Computed values

WC predicts that cubic FNa3Te in #221 has a m_e* of 0.23 m₀.

HSE06 hybrid DFT gives hexagonal BiK4Na2P in #187 a m_e* of 0.11 m₀.

MN12-L predicts that cubic AlN in #225 (uniaxial strain ∥ [001]: -0.75%) has a m_e* of 0.35 m₀.

r2SCAN+D3(BJ) gives Ge8H19AlCl2N2 in P21 (remark: doubtful) a m_e* of 1.70 m₀.

EV93 predicts that monoclinic Al4GaInP2Sb4 in #8 has a m_e* of 0.14 m₀.

HSE06 hybrid DFT predicts that UAs2O6 in P-3m1 (remark: doubtful) has a m_e* of 1.04 m₀.

DFT-LDA predicts that Ba4CuAuSb2 in P4/mmm (on the lattice of Ba4CuAuAs2) (remark: doubtful: the gap is so narrow that the bands may be inverted) has a m_e* of 0.13 m₀.

r2SCAN meta-GGA predicts that NaSrRhF6 in P312 (+2.4% biaxial strain in the (0001) plane, other dimensions held) (remark: doubtful) has a m_e* of 5.01 m₀.

HSE06 hybrid DFT predicts that reidite (ZrSiO4) in I41/a (+1.5% biaxial strain in the (110) plane) (remark: doubtful) has a m_e* of 3.87 m₀.

HSE06 hybrid DFT gives cubic Ge2HfO6Sr in #216 (remark: doubtful) a m_e* of 0.38 m₀.

r2SCAN meta-GGA predicts that monoclinic HfO4V in #12 (under biaxial strain of +2.4% in the (001) plane) (remark: doubtful) has a m_e* of 4.45 m₀.

PBEsol+D3(BJ)+SOC gives trigonal AsCa2I in #156 (strained +1.12% in shear between [0001] and [1-100]) (remark: doubtful) a m_e* of 0.75 m₀.